Compound	Space group	Functional	Result
Ti3CuZn2	P4/mmm	r2SCAN meta-GGA	nearest-neighbour bond length d(Ti–Cu) 2.70 angstrom; nearest-neighbour bond length d(Ti–Zn) 2.77 angstrom
triclinic C₁₃H₃BBr₆F₂N₂S	P1̄	r2SCAN+rVV10	energy offset between the first and second valence bands 0.11 eV
monoclinic FrClF₄	C2/c	r2SCAN meta-GGA	density-of-states mass of conduction electrons 17 m_0; conduction-band effective DOS at 300 K 1.8e+21 cm⁻³; splitting between the lowest and second-lowest conduction bands 0.00 eV; effective mass (holes) 13 m_0; DOS effective mass m*_DOS (holes) 14 m_0; valence-band effective DOS at 300 K 1.3e+21 cm⁻³
tetragonal CoRuIr₂	I4/mmm	r2SCAN meta-GGA	mean Bader charge on cobalt atoms 0.47 e; mean Bader charge on ruthenium atoms 0.24 e; mean Bader charge on iridium atoms -0.35 e
trigonal BiTiGeO₆	P3̄1c	r2SCAN meta-GGA	absorption cross section per unit volume of a small sphere in water from 400 to 700 nm 12 μm²/μm³; absorption cross section per unit volume of a small sphere in water from 700 to 1350 nm 6.8 μm²/μm³
trigonal Ba₂PoI₂	P3̄m1	HSE06 hybrid DFT	computed energy gap 3.15 eV
orthorhombic La₅RhSi₂	Pnma	r2SCAN meta-GGA	nearest-neighbour bond length d(La–Rh) 2.73 angstrom; nearest-neighbour bond length d(La–Si) 3.15 angstrom
trigonal CsCuIF	P3m1	r2SCAN+rVV10	Cu quadrupolar coupling magnitude 21.4 MHz; highest pure quadrupole resonance frequency of copper 10.7 MHz; electric field gradient (EFG) Vzz at iodine nuclei -26.6 ×10²¹ V/m²; EFG asymmetry parameter η at the I site 0.00; I quadrupolar coupling magnitude 442 MHz; highest pure quadrupole resonance frequency of iodine 133 MHz
tetragonal PtCuZn₂	I4/mmm	r2SCAN meta-GGA	resistivity × MFP, worst axis 11.1 ×10⁻¹⁶ Ω m²
monoclinic Hf₈MnNi₂	C2/m	r2SCAN meta-GGA	formation energy -0.12 eV/atom
trigonal MgHfTeO₆	P3̄1c	r2SCAN meta-GGA	energy above the ground-state hull 103 meV/atom; cohesive energy 5.39 eV/atom; ρ_calc 6.61 g/cm^3; ΔHf (incl. SOC) -2.338 eV/atom
Sm3GaC	Pm-3m	r2SCAN meta-GGA	shear modulus G 56.2 GPa; modulus of elasticity 134 GPa; Poisson ratio 0.20; ρ_calc 7.15 g/cm^3; bulk modulus −V(∂P/∂V) 73.5 GPa; A^U 0.05
KHgSnBr5	C2/c	r2SCAN+rVV10	mean Bader charge on potassium atoms 0.87 e; mean Bader charge on mercury atoms 0.71 e; mean Bader charge on tin atoms 1.21 e; mean Bader charge on bromine atoms -0.56 e
monoclinic Ag₂TeSe₂S	Cc	r2SCAN+rVV10	density-of-states mass of conduction electrons 1.0 m_0; conduction-band effective DOS at 300 K 2.7e+19 cm⁻³; splitting between the lowest and second-lowest conduction bands 0.12 eV; effective mass (holes) 0.55 m_0; DOS effective mass m*_DOS (holes) 1.1 m_0; valence-band effective DOS at 300 K 2.7e+19 cm⁻³
mcbirneyite (Cu₃V₂O₈)	-	r2SCAN meta-GGA	number of electrons in occupied 3d states per Cu atom 9.2; copper 3d band centre (filled states only, valence band top at zero) -2.23 eV; number of electrons in occupied 3d states per V atom 3.0; vanadium 3d band centre (filled states only, valence band top at zero) -4.03 eV; number of electrons in occupied 2p states per O atom 4.9; oxygen 2p band centre (filled states only, valence band top at zero) -3.49 eV
rhombohedral Am₃O₃S	R3̄	r2SCAN meta-GGA	mean Bader charge on americium atoms 1.79 e; mean Bader charge on oxygen atoms -1.34 e; mean Bader charge on sulfur atoms -1.35 e
trigonal Ce₂UO₆	P3̄m1	r2SCAN+U	formation energy -3.77 eV/atom
orthorhombic Sr₂Rh₅Ga₄	Fmmm	r2SCAN meta-GGA	electric field gradient (EFG) Vzz at strontium nuclei -4.87 ×10²¹ V/m²; EFG asymmetry parameter η at the Sr site 0.92; Sr quadrupolar coupling magnitude 35.9 MHz; highest pure quadrupole resonance frequency of strontium 5.55 MHz; electric field gradient (EFG) Vzz at gallium nuclei -9.61 ×10²¹ V/m²; EFG asymmetry parameter η at the Ga site 0.74
RuRh6Ga	P4/mmm	r2SCAN meta-GGA	intensity reflection coefficient at 450 nm 71 %; intensity reflection coefficient at 550 nm 77 %; intensity reflection coefficient at 633 nm 78 %; intensity reflection coefficient at 650 nm 78 %
rhombohedral Gd₃BiRh₄O₁₄	R3̄m	r2SCAN meta-GGA	Gd spin moment magnitude (with SOC) 6.80 μB; total spin magnetization with SOC 23.11 μB per formula unit
ZnAlB	P3m1	r2SCAN meta-GGA	width of the hyperbolic frequency range 0.00 eV; average imaginary part of the interband relative permittivity (800–2500 nm) 66
NbNi8RhAl2	P4/mmm	r2SCAN meta-GGA	mean Bader charge on niobium atoms 1.38 e; mean Bader charge on nickel atoms -0.57 e; mean Bader charge on rhodium atoms -0.77 e; mean Bader charge on aluminum atoms 1.98 e
Pd9CuAu2	P4/mmm	r2SCAN meta-GGA	unscreened plasma frequency 5.66 eV; RMS Fermi velocity 4.09 ×10⁵ m/s; resistivity–mean free path product (ρλ) 8.17 ×10⁻¹⁶ Ω m²; ħω_p,min 5.45 eV; largest principal value of ωp 5.77 eV; best-axis ρλ 7.81 ×10⁻¹⁶ Ω m²
monoclinic AsSCl	P2₁/c	r2SCAN+rVV10	energy above the ground-state hull 6 meV/atom; cohesive energy 2.98 eV/atom; ρ_calc 3.19 g/cm^3